Simulation summary

crystal & space group & case & method & computed E$_{gap}$ [eV] & measured \\
\hline
Hf$_3$Pd$_2$Al$_3$ & P$\bar{6}$2m, No. 189 & on the lattice of Hf3Pd2In3 & DFT-r2SCAN & 0.0 & - \\
ordered Mg$_{0.5}$Zn$_{0.5}$O & R$\bar{3}$m, No. 166 & - & LDA (VWN) & 2.6 & Mg0.5Zn0.5O (alloy): band gap 4.5 eV (film) \\
NiPd$_3$InBi & P3m1, No. 156 & - & HSEsol & 0.0 & - \\
CoNi4Al5 & P3m1 & - & MS1 & 0.0 & - \\
RhBiSe & P2$_1$3, No. 198 & - & DFT-HSE06 & 0.7 & - \\
AgCuMgSiSe4 & I-4 & - & DFT-PBEsol & 0.7 & - \\
C$_6$H$_{18}$Si$_2$Te & C2/c, No. 15 & - & PBE0 & 5.6 & - \\
Na$_2$LiCoH$_6$ & Fm$\bar{3}$m, No. 225 & - & MN12-SX & 5.2 & - \\